## decomposition of surface-bound Al(CH3)3F to surface-bound Al(CH3)3 and fluorine adatom on Ru(0001)
optB88-vdW//rev-vdW-DF2 results
remark: the same calculation in rev-vdW-DF2 missed its lab check; a bond is so stretched that an adsorbate may be little more than its pieces; a pose with a barely broken bond is lower; no saddle was found on the path; further bonds break past the saddle; the top lies below the separated reactants or products
maximum energy along the proposed reaction path, relative to the adsorbed reactant: 1.22 eV

## dissociation of adsorbed MoO2Br into MoOBr* and O* on Si-terminated Mo5Si3(110)
RPBE//rev-vdW-DF2 results
remark: the barrier may be far too high, as the top wasn't joined to the reactant; no saddle, as the path falls straight to the products
maximum energy along the proposed reaction path, relative to the adsorbed reactant: 0.13 eV

## the reaction Al(CH3)2Cl2* → Al(CH3)2Cl* + Cl* on Al/Cu-terminated η2-CuAl(001) (axes b < c < a)
rev-vdW-DF2 results
remark: this method missed its lab check; no saddle, as the path falls straight to the products; the top lies below the separated reactants or products
maximum energy along the proposed reaction path, relative to the adsorbed reactant: -0.05 eV

## reaction Al(acac)I2* → Al(acac)I* + I* on Al-terminated Ni2Al3(10-11), acac: acetylacetonate
optB88-vdW//rev-vdW-DF2 results
remark: the same calculation in rev-vdW-DF2 missed its lab check; no saddle, as the path falls straight to the products
maximum energy along the proposed reaction path, relative to the adsorbed reactant: 0.04 eV
E_max(proposed path) − E(gas-phase reactant): -2.98 eV

## I transfer from adsorbed Al(CH3CH(CH2)CH3)2I to the Al-terminated Al3Ti(110) surface to leave adsorbed Al(CH3CH(CH2)CH3)2
rev-vdW-DF2 results
remark: this method missed its lab check; no saddle, as the path falls straight to the products; further bonds break past the saddle; the top lies below the separated reactants or products
maximum energy along the proposed reaction path, relative to the adsorbed reactant: -0.01 eV

## the reaction SiH2I2* → SiHI2* + H* on Si-terminated MnP-type RhSi(011) (axes b < a < c) precovered with 8.8 Cl per nm², 1.58 nm² cell
RPBE//rev-vdW-DF2 results
remark: no saddle, and the path may rise further; the reactant is unbound in this method, so this means little
maximum energy along the proposed reaction path, relative to the adsorbed reactant: 0.47 eV

## the reaction Zr(N(CH3)2)2* → Zr(N(CH3)2)* + N(CH3)2* on Al-terminated D023-ZrAl3(110)
optB88-vdW//rev-vdW-DF2 results
remark: the same calculation in rev-vdW-DF2 missed its lab check; a much lower path may exist; no saddle was found on the path
maximum energy along the proposed reaction path, relative to the adsorbed reactant: 1.02 eV

## Co(CO)3(NO)* → Co(CO)3* + NO* on N(CH3)2-precovered (2.6 nm⁻²) Co/Si-terminated CoSi(100), periodic surface cell of 1.17 square nanometres
optB88-vdW//rev-vdW-DF2 results
remark: the same calculation in rev-vdW-DF2 missed its lab check on clean surfaces' barriers; a pose with a barely broken bond is lower; an adsorbed state may be short-lived; it may split as it lands; the layer rearranges into a higher form than its reference, and a lower one may exist; no saddle, as the path falls straight to the products; the top lies below the separated reactants or products
maximum energy along the proposed reaction path, relative to the adsorbed reactant: -0.02 eV

## reaction Al(C2H5)3* → Al(C2H5)2* + C2H5* on Al-terminated RuAl(100) precovered with 2.5 (EtCp) per nm², periodic surface cell of 1.61 square nanometres
r²SCAN+rVV10//rev-vdW-DF2 results
remark: the same calculation in rev-vdW-DF2 missed its lab check on clean surfaces' barriers; the barrier may be far too high, as the path may not begin at the reactant's lowest pose; the layer rearranges into a higher form than its reference, and a lower one may exist; the search may have missed a lower arrangement of the layer; no saddle, and the path may rise further
maximum energy along the proposed reaction path, relative to the adsorbed reactant: 1.34 eV

## SiHCH3* → SiCH3* + H* on the Mo/Si-terminated (110) surface of tetragonal MoSi2
RPBE//rev-vdW-DF2 results
remark: no saddle was found on the path; the top lies below the separated reactants or products
maximum energy along the proposed reaction path, relative to the adsorbed reactant: 0.06 eV

## cyclo[CH(SiI2)CHCHCHCH](ads) → Cp(ads) + SiI2(ads) on Si-terminated ZrSi2(021), axes c < a < b
optB88-vdW//rev-vdW-DF2 results
remark: the same calculation in rev-vdW-DF2 missed its lab check; the barrier may be far too high, as the top wasn't joined to the reactant; no saddle, as the path falls straight to the products
maximum energy along the proposed reaction path, relative to the adsorbed reactant: 0.27 eV

## AlH(CH3)2I(ads) → Al(CH3)2I(ads) + H(ads) on Al/Cu-terminated θ-CuAl2(101)
RPBE//rev-vdW-DF2 results
remark: a bond is so stretched that an adsorbate may be little more than its pieces; the barrier may be far too high, as the path may not begin at the reactant's lowest pose; the path may not begin at the reactant's pose; no saddle was found on the path
maximum energy along the proposed reaction path, relative to the adsorbed reactant: 0.33 eV

## Co(CH2CHCH2)(CO)3_ad → Co(CH2CHCH2)(CO)2_ad + CO_ad on Cl-precovered CoSi2(111) (Si-term., 8.1 Cl_ad/nm²), periodic surface cell of 1.49 square nanometres
r²SCAN+rVV10//rev-vdW-DF2 results
remark: the same calculation in rev-vdW-DF2 missed its lab check on clean surfaces' barriers; the surface itself rearranges; the layer rearranges into a higher form than its reference, and a lower one may exist; the barrier may be far too high, as the top wasn't joined to the reactant; no saddle, as the path falls straight to the products
maximum energy along the proposed reaction path, relative to the adsorbed reactant: 0.51 eV

## decomposition of surface-bound ZnCl2 to surface-bound ZnCl and chlorine adatom on W(110)
optB88-vdW//rev-vdW-DF2 results
remark: the same calculation in rev-vdW-DF2 missed its lab check; no saddle was found on the path
maximum energy along the proposed reaction path, relative to the adsorbed reactant: 0.00 eV

## reaction Ni(dmap)* → Ni* + dmap* on Ni(111), dmap: 1-dimethylamino-2-propoxide
rev-vdW-DF2 results
remark: this method missed its lab check; no saddle, as the path falls straight to the products
maximum energy along the proposed reaction path, relative to the adsorbed reactant: 0.54 eV

## reaction IrCl3* → IrCl2* + Cl* on Si-terminated IrSi(011) (axes b < a < c) precovered with 7.6 Si per nm², periodic surface cell of 1.57 square nanometres
optB88-vdW//rev-vdW-DF2 results
remark: the same calculation in rev-vdW-DF2 missed its lab check on clean surfaces' barriers; an adsorbed state may be short-lived; it may split as it lands; no saddle, as the path falls straight to the products
maximum energy along the proposed reaction path, relative to the adsorbed reactant: 0.04 eV

## Si3H8* splitting into SiH3SiH2* and SiH3* on the (112) facet of tetragonal WSi2, Si-terminated, with 12.9 O per nm² preadsorbed, periodic surface cell of 1.24 square nanometres
rev-vdW-DF2 results
remark: this method missed its lab check on clean surfaces' barriers; the surface itself rearranges; it may split as it lands; the layer rearranges into a higher form than its reference, and a lower one may exist; may include a further rebuilding of the surface; a lower path may have been missed; no saddle, and the path may rise further
maximum energy along the proposed reaction path, relative to the adsorbed reactant: 3.03 eV

## reaction Ni(CH2CHCH2)(Cp)* → Ni(CH2CHCH2)* + (Cp)* on Ni/Si-terminated NiSi(111) precovered with 1.7 CH2CHCH2 per nm², periodic surface cell of 1.16 square nanometres
rev-vdW-DF2 results
remark: this method missed its lab check on clean surfaces' barriers; no saddle, and the path may rise further
maximum energy along the proposed reaction path, relative to the adsorbed reactant: 0.28 eV
E_max(proposed path) − E(gas-phase reactant): -1.58 eV

## reaction Ir(cod)* → Ir* + cod* on Ir(100), cod: 1,5-cyclooctadiene
rev-vdW-DF2 results
remark: this method missed its lab check; a much lower path may exist; no saddle was found on the path
maximum energy along the proposed reaction path, relative to the adsorbed reactant: 1.41 eV

## Si3H8* dissociation into SiH3SiH2* and SiH3* on the Si/Ti-terminated Ti5Si3(0001) surface
optB88-vdW//rev-vdW-DF2 results
remark: the same calculation in rev-vdW-DF2 missed its lab check; the program warned about an electronic state; it probably has a faster way to split; no saddle, as the path falls straight to the products; the top lies below the separated reactants or products
maximum energy along the proposed reaction path, relative to the adsorbed reactant: -0.02 eV
E_max(proposed path) − E(gas-phase reactant): -2.54 eV

## Si2Cl6* → SiCl2SiCl3* + Cl* over Si-terminated NbSi2(10-12) in the presence of 6.5 CH3 per nm², periodic surface cell of 1.53 square nanometres
RPBE//rev-vdW-DF2 results
remark: the surface itself rearranges; the layer rearranges into a higher form than its reference, and a lower one may exist; may include a further rebuilding of the surface; no saddle, and the path may rise further; the reactant is unbound in this method, so this means little
maximum energy along the proposed reaction path, relative to the adsorbed reactant: 3.04 eV

## reaction AlH2(EtCp)* → AlH2* + (EtCp)* on Al-terminated NiAl(100)
RPBE//rev-vdW-DF2 results
remark: an adsorbate's ring lies on the surface, and has nearly left its metal; the barrier may be far too high, as the top wasn't joined to the reactant; no saddle, as the path falls straight to the products
maximum energy along the proposed reaction path, relative to the adsorbed reactant: 0.25 eV

## Hf(NH)I3* dissociation into HfI3* and NH* on the Hf/N-terminated HfN(100) surface
r²SCAN+rVV10//rev-vdW-DF2 results
remark: the same calculation in rev-vdW-DF2 missed its lab check; no saddle was found on the path
maximum energy along the proposed reaction path, relative to the adsorbed reactant: 2.45 eV

## AlCl3* scission to AlCl2* + Cl* on Al-terminated Al3Ta (110) precovered by 8.6 Cl nm⁻², periodic surface cell of 1.4 square nanometres
r²SCAN+rVV10//rev-vdW-DF2 results
remark: the same calculation in rev-vdW-DF2 missed its lab check on clean surfaces' barriers; the surface itself rearranges; the layer rearranges into a higher form than its reference, and a lower one may exist; an adsorbed state may be short-lived; the layer has a lower arrangement that the search missed; the barrier may be far too high, as the path may not begin at the reactant's lowest pose; may include a further rebuilding of the surface; no saddle, and the path may rise further; the reactant is unbound in this method, so this means little
maximum energy along the proposed reaction path, relative to the adsorbed reactant: 0.75 eV

## RhCl(CO)2* → Rh(CO)2* + Cl* on Rh(211) precovered with 5.6 Cl/nm², periodic surface cell of 1.07 square nanometres
r²SCAN+rVV10//rev-vdW-DF2 results
remark: the same calculation in rev-vdW-DF2 missed its lab check on clean surfaces' barriers; the layer rearranges into a higher form than its reference, and a lower one may exist; no saddle, and the path may rise further; the slab's lower magnetic state isn't used
maximum energy along the proposed reaction path, relative to the adsorbed reactant: 0.33 eV